DFT results

Q: What does HSE06 hybrid DFT give for the Si_Ga–In_Ga center in zinc-blende GaAs (F4̄3m, cubic)?
A: The binding energy (isolated defects minus complex) for Fermi level at the valence band maximum is 0.02 eV, the binding energy (isolated defects minus complex) for Fermi level in the middle of the gap is 0.02 eV, the binding energy (isolated defects minus complex) for Fermi level at the conduction band minimum is 0.02 eV and the binding energy (isolated defects minus complex) for neutral pair from neutral constituents is 0.02 eV.

Task: estimate the HSE06 hybrid DFT result for C on O's site in SrWON2 (P1) (site 1a at 0.25 0.75 0.27).
Answer: (+4/+3) CTL above the VBM 0.95 eV and (+4/+3) CTL below the CBM 0.46 eV

Q: What does r2SCAN meta-GGA give for the (101̄0) HoIrIn surface (P6̄2m, hexagonal) (terminated by Ho over Ir)?
A: The E_vac − E_F is 3.3 eV.

Q: What does r2SCAN with HSE06 band edges give for the point defect V_B in RbNa₂BO₃ (Pmmn, orthorhombic) (growth conditions giving the lowest defect formation energy) (remark: further charges may be stable)?
A: The formation energy in the +1 charge state with the Fermi level at the valence band maximum is 0.27 eV, the formation energy in the 0 charge state with the Fermi level at the valence band maximum is 1.81 eV, the formation energy in the -2 charge state with the Fermi level at the valence band maximum is 6.96 eV and the formation energy in the -3 charge state with the Fermi level at the valence band maximum is 11.62 eV.

Q: What does r2SCAN+U give for a random alloy of Bi0.75Sc0.25FeO3 (R3c)?
A: The average Bi–O nearest-neighbor distance is 2.37 Å and the average Sc–O nearest-neighbor distance is 2.18 Å.

Q: What does r2SCAN+rVV10 give for the (010) K₂S₃ surface (Cmc2₁, orthorhombic) (terminated by K over K and 2 S)?
A: The position of filled surface states above the valence band edge is 0.28 eV and the isotropic surface stress f (tensile positive) is 0.1 N/m.

Q: What does r2SCAN meta-GGA give for the (001) stannite-type CuZn₂GaS₄ surface (terminated by a half-occupied layer of Zn over 2 S, from the bulk band edges)?
A: The ionisation energy is 5.0 eV.

Q: What does r2SCAN with HSE06 band edges give for the point defect Br_Se in CdBeSe₂ (Pna2₁, orthorhombic) (4a (0.05, 0.6, 0.66), allowed μ_i giving the lowest defect ΔH_f) (remark: further charges may be stable)?
A: The formation energy in the +1 charge state with the Fermi level at the valence band maximum is -0.96 eV and the formation energy in the -1 charge state with the Fermi level at the valence band maximum is 4.35 eV.

Task: estimate the HSE06 hybrid DFT result for interstitial Ag diffusion in BN (F4̄3m, cubic) (zinc-blende, singly positive).
Answer: migration barrier in all three dimensions 1.57 eV

Task: estimate the r2SCAN with HSE06 band edges result for the point defect Bᵢ in Sr₃B₂S₆ (C2/c, monoclinic).
Answer: (+3/+2) CTL below the CBM 2.91 eV, (0/-1) CTL below the CBM 1.89 eV and (-1/-2) CTL below the CBM 0.23 eV

Task: estimate the r2SCAN meta-GGA result for tetragonal AgInS₂.
Answer: shortest In–S bond length 2.48 Å and shortest Ag–S bond length 2.56 Å

Task: estimate the r2SCAN+rVV10 with HSE06 band edges result for the point defect O_Cl in PrErH₂Cl₄ (P6̄m2, hexagonal) (site 2i at 2/3 1/3 0.14, in equilibrium with the phases into which the crystal would decompose).
Answer: formation energy in the +1 charge state with the Fermi level at the valence band maximum 0.01 eV, formation energy in the 0 charge state with the Fermi level at the valence band maximum 2.79 eV and formation energy in the -1 charge state with the Fermi level at the valence band maximum 5.63 eV

Q: What does r2SCAN meta-GGA give for the (101) surface of LaY(AsO4)2 (I-4) (ending in La over O, from the bulk band edges)?
A: The electron affinity (EA) is 0.5 eV.

Task: estimate the HSE06 hybrid DFT result for the point defect Pr_K in KSnO(PO₄) (Pna2₁, orthorhombic) (Wyckoff position 4a (0.13, 0.78, 0.26)) (remark: further charges may be stable; 4f levels left out).
Answer: (+2/0) CTL above the VBM 3.71 eV and (+2/0) CTL below the CBM 1.47 eV

Q: What does r2SCAN meta-GGA give for the (201̄) TaNbO₅ surface (Cc, monoclinic) (terminated by O over O, O, Ta, a half-occupied layer of O and Nb, from the bulk band edges)?
A: The ionisation energy is 9.6 eV.

Q: What does r2SCAN+rVV10 give for a random alloy of Cu0.625Ag0.375AlTe2 (I-42d)?
A: The volume per atom is 28 A^3/atom.

Q: What does r2SCAN+U give for a substitutionally disordered alloy of Y₀.₃₇₅Ca₀.₆₂₅VO₃ (Pnma, orthorhombic)?
A: The volume per atom is 11 A^3/atom.

Q: What does r2SCAN+rVV10 give for the (011) BaYCuSe₃ surface (Cmcm, orthorhombic) (terminated by Cu over Se, from the bulk band edges)?
A: The ionisation energy is 5.3 eV.

Q: What does r2SCAN+rVV10 with HSE06 band edges give for the point defect Ag_Hg in zinc-blende HgS (growth conditions giving the lowest defect formation energy)?
A: The formation energy in the +1 charge state with the Fermi level at the valence band maximum is 1.06 eV, the formation energy in the 0 charge state with the Fermi level at the valence band maximum is 0.89 eV and the formation energy in the -1 charge state with the Fermi level at the valence band maximum is 1.00 eV.

Task: estimate the r2SCAN meta-GGA result for the (100) Ge₃Si surface (P4̄m2, tetragonal) (terminated by GeSi over 2 Ge).
Answer: E_vac − E_F 5.0 eV

Q: What does r2SCAN meta-GGA give for a random alloy of Y2.5Er2.5Si3 (P63/mcm)?
A: The mixing enthalpy ΔH_mix is 2.6 meV atom⁻¹, the interaction parameter Ω is 0.017 eV per shared site, the theoretical density is 6.23 g cm⁻³ and the relative volume of mixing ΔV_mix/V_Vegard is 0.0 %.

Q: What does r2SCAN with HSE06 band edges give for Ge on Sb's site in orthorhombic ZnSb (Pbca)?
A: The (0/-1) CTL above the VBM is 0.00 eV and the (0/-1) CTL below the CBM is 0.62 eV.

Task: estimate the r2SCAN with HSE06 band edges result for C on N's site in Ga3AlN4 (Cm) (site 2a at 0.44 0 0.77, in the growth that favours it most).
Answer: energy of defect formation with the Fermi level at the gap centre 1.99 eV

Task: estimate the r2SCAN+U result for the point defect V_Ca× in double perovskite Ca₂FeWO₆ (at the Ca-rich extreme).
Answer: Δμ_tot 2 μ_B

Q: What does r2SCAN meta-GGA give for the (10-11) surface of Ca3Ni7B2 (R-3m) (ending in half a plane of Ca over Ni, Ca and B)?
A: The isotropic surface stress f (tensile positive) is 2.1 N/m.

Task: estimate the r2SCAN meta-GGA result for the (110) SrRuO₃ surface (Cm, monoclinic) (terminated by Sr over O and 2 O and, on the other side, terminated by Sr over O and Sr).
Answer: surface energy averaged over both terminations 0.84 J m-2 and average of the principal surface stresses (mean of both faces, tension positive) -0.2 N/m

Task: estimate the HSE06 hybrid DFT result for the point defect As_Ge in chalcopyrite MgGeAs₂.
Answer: (+1/0) CTL above the VBM 1.14 eV, (+1/0) CTL below the CBM 0.39 eV, (0/-1) CTL above the VBM 1.48 eV and (0/-1) CTL below the CBM 0.05 eV

Q: What does r2SCAN with HSE06 band edges give for the point defect Li_Mg in hexagonal Mg₃BN₃ (Wyckoff 4f, x = 1/3, y = 2/3, z = 0.12, chemical potentials most favourable to this defect) (remark: further charges may be stable)?
A: The formation energy in the 0 charge state with the Fermi level at the valence band maximum is 1.36 eV and the formation energy in the -1 charge state with the Fermi level at the valence band maximum is 2.50 eV.

Q: What does r2SCAN meta-GGA give for the point defect V_Tl× in Fr₂TlInF₆ (Fm3̄m, cubic) (at the Tl-rich extreme)?
A: The energy of formation is 3.0 eV.

Q: What does r2SCAN with HSE06 band edges give for the point defect Taᵢ in wolframite InTaO₄ (remark: further charges may be stable)?
A: The photoluminescence linewidth at 300 K for recombination of a valence-band hole with the defect in charge state +3 is 0.67 eV.

Q: What does r2SCAN with HSE06 band edges give for Ga vacancy in AgCd2GaS4 (Pmn21) (in the growth that favours it most) (remark: further charges may be stable)?
A: The energy of defect formation with the Fermi level at the gap centre is 2.50 eV.

Task: estimate the HSE06 hybrid DFT result for the V_Hf–P_Si center in HfSiO₄ (I4₁/amd, tetragonal) (remark: the host may rearrange around P_Si–v_Hf(+2); the host may rearrange around P_Si–v_Hf(+1); P_Si–v_Hf can rearrange into a lower defect).
Answer: (+2/+1) CTL above the VBM 0.75 eV and (+2/+1) CTL below the CBM 6.50 eV